DFT results

| crystal | space group | system | functional | remark | result |
|---|---|---|---|---|---|
| TaW2 intermetallic | Fmmm | +1.2% isotropic strain within the (001) plane | MACE-MPA-0 (machine-learned potential) | - | lowest zone-center optical phonon frequency (negative if imaginary) 114.5 cm-1 |
| tantalum vanadium oxide (TaVO5) | Pmc21 | in the unit cell of TaNbO5 | LDA+U | - | hole effective mass mh* harmonically averaged over directions 4.133 m₀ |
| AlPN2 | - | 2D form, under an in-plane biaxial strain of +1.6% | DFT-PBE | doubtful | hole effective mass mh* harmonically averaged over directions 1.434 m₀ |
| MoSeTe | P-6m2 | -2.25% isotropic strain within the (0001) plane | GW (G₀W₀@PBE) | - | calculated Eg^dir 1.117 eV |